Simulation summary

When SSeSn<sub>2</sub> in Pmc2<sub>1</sub>, No. 26 is calculated with r2SCAN+rVV10, the D<sub>calc</sub> is 5.57 g/cm^3, the formation energy with respect to competing phases is 5 meV atom⁻¹ and the cohesive energy is 3.67 eV/atom. We ran G0W0 from r2SCAN on F<sub>7</sub>KO<sub>4</sub>Re<sub>2</sub> in P2/c, No. 13 and found that its theoretical direct–fundamental quasiparticle gap difference (G₀W₀, electron–hole interaction neglected) is 0.00 eV. We ran the study of adsorption in HSE06+D4 (starting from r2SCAN's structures) on the (010) surface plane of C<sub>3</sub>Nb<sub>2</sub>Zr in Immm, No. 71 and found that its H* adsorption energy ΔE<sub>ads</sub> (hybrid DFT, HSE06+D4) is 0.03 eV. When DyPtBi in F-43m is calculated with DFT-r2SCAN, the D<sub>calc</sub> is 12.59 g/cm^3, the formation energy with respect to competing phases is -183 meV atom⁻¹ and the density of states at the Fermi energy is 0.01 per eV per atom. When O<sub>6</sub>Sn<sub>3</sub>W in C2/c, No. 15 is calculated with DFT-r2SCAN, the net magnetization is 0.00 μB per atom. When the (10-11) surface of La2Rh3Cu in R-3m is calculated with RPA, on RPBE's structures, the E<sub>ads</sub>^RPA(CO) is -2.06 eV. When CrO<sub>32</sub>Sc<sub>7</sub>V<sub>8</sub> in C2, No. 5 is calculated with DFT-r2SCAN, the ΔE<sub>f</sub> is -3.01 eV/atom. We ran r2SCAN+rVV10 on Ca<sub>3</sub>O<sub>5</sub>Ti in I4/mcm, No. 140 and found that its D<sub>calc</sub> is 3.55 g/cm^3, its formation energy with respect to competing phases is 153 meV atom⁻¹ and its cohesive energy is 6.12 eV/atom.